First-principles data

Crystal & Symmetry & System & Method & Remark & A_iso(⁵⁷Fe) [MHz] & Anisotropic ⁵⁷Fe hyperfine coupling constant b (A∥ = a + 2b) [MHz] \\
\hline
wurtzite GaN & P63mc, #186 & Fe–Ge complex (Fe(Ga)–Ge(Ga)), charge +1, spin 5/2, about Cs symmetry, nucleus: Fe with 4 N at 1.95 to 2.01 Å, part of the defect and with the most spin & PBEsol on HSE06 geometries & transition-metal guests' couplings missed their lab check; the orbital term is left out, and may be large & -11.1 & 0.08 \\
β-Ga2O3 & C2/m, #12 & Fe–Hf complex (Fe(Ga)–Hf(Ga)), charge +1, spin 5/2, on the Ga site with 6 O at a mean 2.00 Å and the Ga site with 6 O at a mean 2.00 Å, about C1 symmetry, nucleus: Fe with 6 O at 1.92 to 2.18 Å, part of the defect and with the most spin & r²SCAN on HSE06 geometries & transition-metal guests' couplings missed their lab check; the orbital term is left out, and may be large & -16.7 & 0.12 \\